Simulation summary

Formula	Symmetry	Theory	Result
MnGa2Se2S2	C2	r2SCAN	C11 81.4 GPa; C12 36.0 GPa; C13 15.0 GPa; C22 62.1 GPa; C23 34.2 GPa; C33 66.9 GPa
Ga2TiO5	Cmcm	r2SCAN	C11 323 GPa; C12 183 GPa; C13 172 GPa; C22 303 GPa; C23 87.6 GPa; C33 252 GPa
C6H6CdN4	P-1	r2SCAN+rVV10	C45 0.5 GPa; C46 -2.0 GPa; C56 2.9 GPa
CaYMn2O6	Pmn2_1	r2SCAN+U	C44 53.7 GPa; C55 95.0 GPa; C66 116 GPa
Ti2CuN	Cmcm	r2SCAN	C11 339 GPa; C12 101 GPa; C13 103 GPa; C22 296 GPa; C23 114 GPa; C33 373 GPa
V5O12	P1	r2SCAN+U	C11 179 GPa; C12 42.9 GPa; C13 43.3 GPa; C22 174 GPa; C23 65.1 GPa; C33 145 GPa
Ba2LaTaO6	C2/m	r2SCAN	C46 -10.1 GPa
MgAg7Zn4	P-1	r2SCAN	C24 0.7 GPa; C25 -20.7 GPa; C26 0.4 GPa; C34 3.8 GPa; C35 5.6 GPa; C36 -1.0 GPa
CsYbP2O7	P21/c	r2SCAN	C44 21.0 GPa; C55 18.2 GPa; C66 51.7 GPa; C15 3.5 GPa; C25 0.9 GPa; C35 3.0 GPa
SrRhIrGa2	I-4m2	r2SCAN	C11 179 GPa; C12 61.0 GPa; C13 59.7 GPa; C33 113 GPa; C44 44.8 GPa; C66 60.4 GPa
Hf3ZrC2Sb2	P3m1	r2SCAN	C11 196 GPa; C12 133 GPa; C13 109 GPa; C33 263 GPa; C44 113 GPa; C14 -0.5 GPa
Y3Mg3PtGa2	P-62m	r2SCAN	C11 120 GPa; C12 38.0 GPa; C13 54.8 GPa; C33 110 GPa; C44 61.3 GPa